ordered Mg0.5Hg0.5Te in P-4m2
functional: DFT (LDA)
mixing energy relative to HgTe and MgTe in the F-43m structure: 12.56 meV atom⁻¹

MgHg3Te4 in P-43m
functional: PBEsol+D3
remark: doubtful: it includes the strain energy of another functional's geometry
mixing energy relative to HgTe and MgTe in the F-43m structure: 13.14 meV atom⁻¹